compound & case & functional & remark & shortest cell edge in the pseudocubic setting [Å] & pseudocubic lattice parameter b$_{pc}$, with a$_{pc}$ ≤ b$_{pc}$ ≤ c$_{pc}$ [Å] & long-axis lattice parameter of the pseudocubic cell [Å] \\
\hline
monoclinic (P21/c) HfO2 with La on 12.5% of the cation sites and Ta on 12.5% of the cation sites & stress-free, one quasi-random Hf24La4Ta4O64 cell & r²SCAN+rVV10 & not checked against measurements & 5.143 & 5.261 & 5.268 \\
HfO$_{2}$ with the monoclinic P21/c structure, Sc acceptors on 18.8% of the cation sublattice, O-site vacancies (4.69%) providing charge compensation & relaxed lattice parameters and positions (zero stress), one Hf$_{26}$Sc$_{6}$O$_{61}$ SQS, no configurational averaging & PBEsol & not checked against measurements & 5.120 & 5.150 & 5.259 \\
antipolar Pbca-HfO$_{2}$ with 6.25% of the host cations replaced by titanium & coherent with the (111) plane of the polar phase at -1% biaxial strain, in its own most stable orientation, one SQS supercell (Hf$_{30}$Ti$_{2}$O$_{64}$) & r2SCAN & not checked against measurements & 4.975 & 5.033 & 5.205 \\
antipolar Pbca-ZrO$_{2}$ with 6.25% of the host cations replaced by titanium & relaxed lattice parameters and positions (zero stress), one Zr$_{30}$Ti$_{2}$O$_{64}$ SQS, no configurational averaging & PBEsol & not checked against measurements & 5.001 & 5.055 & 5.231 \\
monoclinic (P21/c) HfO$_{2}$ with Ce on 6.25% of cation sites, the dopants filling adjacent cation planes in turn, normal to the polar phase's b axis & supercell of Hf$_{30}$Ce$_{2}$O$_{64}$, σ$_{ij}$ = 0 for all components & PBEsol & - & 5.127 & 5.198 & 5.290 \\
ZrO$_{2}$ with the monoclinic P21/c structure, La acceptors on 6.25% of the cation sublattice, O-site vacancies (1.56%) providing charge compensation & coherent with the (001) plane of the polar phase at +1% biaxial strain, in its own most stable orientation, one SQS supercell (Zr$_{30}$La$_{2}$O$_{63}$) & LDA & not checked against measurements & 5.092 & 5.210 & 5.291 \\
undoped tetragonal ZrO$_{2}$ (P42/nmc) with charge-uncompensated vacancies on 1.56% of O sites & constrained to polar-phase (001) (ε$_{biaxial}$ = 0%), own most stable orientation, Zr$_{32}$O$_{63}$ per cell & LDA & not checked against measurements & 5.016 & 5.017 & 5.213 \\
ZrO$_{2}$ with the monoclinic P21/c structure, Sc acceptors on 6.25% of the cation sublattice, O-site vacancies (1.56%) providing charge compensation & coherent with the (001) plane of the polar phase at 0% biaxial strain, in its own most stable orientation, one SQS supercell (Zr$_{30}$Sc$_{2}$O$_{63}$) & r2SCAN & not checked against measurements & 5.071 & 5.276 & 5.315 \\
carbon-doped Hf$_{0.5}$Zr$_{0.5}$O$_{2}$, monoclinic P21/c polymorph, 6.25% cation-site doping & relaxed lattice parameters and positions (zero stress), one Hf$_{15}$Zr$_{15}$C$_{2}$O$_{64}$ SQS, no configurational averaging & PBEsol & not checked against measurements & 5.144 & 5.155 & 5.304 \\
ZrO$_{2}$ with the monoclinic P21/c structure, Ba acceptors on 6.25% of the cation sublattice, O-site vacancies (3.12%) providing charge compensation & coherent with the (001) plane of the polar phase at 0% biaxial strain, in its own most stable orientation, one SQS supercell (Zr$_{30}$Ba$_{2}$O$_{62}$) & PBEsol & not checked against measurements & 5.049 & 5.299 & 5.302 \\
Tm-doped tetragonal (P42/nmc) ZrO$_{2}$ with Tm on 18.8% of cation sites and compensating vacancies on 4.69% of O sites & relaxed lattice parameters and positions (zero stress), one Zr$_{26}$Tm$_{6}$O$_{61}$ SQS, no configurational averaging & PBEsol & not checked against measurements; nearer to cubic than to tetragonal & 5.118 & 5.119 & 5.123 \\
antipolar orthorhombic Hf$_{0.5}$Zr$_{0.5}$O$_{2}$ (space group Pbca) in which lanthanum and germanium substitute for 12.5% and 6.25% of the cations, respectively, and 3.12% of the oxygen sites are left empty to compensate & relaxed lattice parameters and positions (zero stress), one Hf$_{13}$Zr$_{13}$La$_{4}$Ge$_{2}$O$_{62}$ SQS, no configurational averaging & r²SCAN+rVV10 & not checked against measurements & 5.087 & 5.145 & 5.264 \\
monoclinic (P21/c) Hf0.5Zr0.5O2 with Sr on 3.12% of the cation sites and compensating vacancies on 1.56% of the O sites & clamped to the polar phase's (001) plane at +2% biaxial strain, in its own lowest orientation, one quasi-random Zr16Hf15SrO63 cell & r²SCAN+rVV10 & not checked against measurements & 5.147 & 5.150 & 5.367 \\
HfO$_{2}$ with the monoclinic P21/c structure, Sc acceptors on 12.5% of the cation sublattice, O-site vacancies (3.12%) providing charge compensation & coherent with the (001) plane of the polar phase at +2% biaxial strain, in its own most stable orientation, one SQS supercell (Hf$_{28}$Sc$_{4}$O$_{62}$) & PBEsol & not checked against measurements & 5.122 & 5.128 & 5.306 \\
tetragonal P42/nmc phase of Hf$_{0.5}$Zr$_{0.5}$O$_{2}$ with Y (12.5% of cation sites) and Ce (6.25% of cation sites), charge-balanced by vacancies on 3.12% of the O sublattice & relaxed lattice parameters and positions (zero stress), one Hf$_{13}$Zr$_{13}$Y$_{4}$Ce$_{2}$O$_{62}$ SQS, no configurational averaging & PBEsol & the tetragonal cell is distorted, and is tetragonal only on average; nearer to cubic than to tetragonal & 5.126 & 5.135 & 5.140 \\
orthorhombic antipolar Hf$_{0.5}$Zr$_{0.5}$O$_{2}$ (space group No. 61, Pbca) containing lutetium on 6.25% and tantalum on 6.25% of its cation sites & relaxed lattice parameters and positions (zero stress), one Hf$_{14}$Zr$_{14}$Lu$_{2}$Ta$_{2}$O$_{64}$ SQS, no configurational averaging & r²SCAN+rVV10 & not checked against measurements & 5.013 & 5.069 & 5.238 \\